Calculated properties

Tm5In3 [P63/mcm], (0001) surface; r2SCAN; E_vac − EF 3.15 eV
WNbS4 [Pmmn, No. 59]; rev-vdW-DF2; interlayer sliding barrier 2.19 meV/Å²; interlayer slip barrier (harder-to-shear interface if there are two) 2.19 meV/Å²
Ta3O6N [Cm, No. 8]; r2SCAN+rVV10; conduction-band density of states effective mass 1.12 m_0; density of states effective mass of holes mdh 4.82 m_0; minimum CB to CB+1 separation ΔE_min around the CBM 0.31 eV; electron effective mass in the lightest direction 0.47 m_0; effective electron mass mn* in the direction of largest mass 3.22 m_0; energy of the lowest opposite-spin conduction state above the conduction band minimum 0.00 eV
TaHf2C2 [C2/c, No. 15], O(i); PBEsol; O–host binding energy for a single guest atom 4.93 eV; ΔV on adding one O atom -1.1 Å^3; net cell magnetic moment change ΔM for one added O atom 0.00 Bohr magnetons
BiScCa [I4/mmm, No. 139]; r2SCAN; compression modulus 47 GPa
BiIn2La [P4/mmm, No. 123]; r2SCAN+rVV10; volumetric mass density 8.52 g cm⁻³; energy above the convex hull of competing phases 19 meV/atom; E_coh per atom 3.65 eV atom⁻¹; electronic density of states at the Fermi level N(EF) 0.48 per eV per atom
Tb4PbTe3 [Pm-3m, No. 221], neutral Va(Te), μ_Te at the Te-rich limit; r2SCAN+rVV10; E_form 4.31 eV
Lu2Cu2Sn [P4/mbm], (100) surface; r2SCAN; E_vac − EF 3.35 eV
ordered Ga0.5Al0.5Sb [R3m, No. 160]; an optimally tuned hybrid (PBE-based); optimally tuned αSR 26.5 %; mean-square spread of the Wannier orbital chosen for optimal tuning 3.87 Å²
Sr3Ga2O6 [I4/mmm]; the study of doping limits (r2SCAN, against HSE06's band edges); n-type Fermi-level limit below EC -0.06 eV; lowest Fermi level attainable by p-type doping, referenced to the VBM 0.83 eV
(100)-oriented ThP surface [Fm-3m, No. 225]; PBEsol; surface energy 1.01 J/m^2
In2Bi5O12 [C2/m, No. 12]; r2SCAN; compression modulus 114 GPa
Co2Ge [Pnma], (013) surface; r2SCAN; surface energy 1.40 J/m^2
MgLi4Si [P-3m1, No. 164]; r2SCAN; volumetric mass density 1.34 g cm⁻³; energy above the convex hull of competing phases 41 meV/atom; E_coh per atom 2.30 eV atom⁻¹; electronic density of states at the Fermi level N(EF) 0.12 per eV per atom
VSmO4 [I4_1/amd, No. 141]; HSE06 (remark: 4f levels left out); calculated band-gap energy 4.60 eV
Ti8O13 [R-3, No. 148]; r2SCAN (on a learned potential's structures, which DFT didn't relax again where its forces were small, with any size correction from that potential's own relaxations) (remark: here with no correction for the supercell's size); diffusion barrier of interstitial copper along the most favourable path 0.716 eV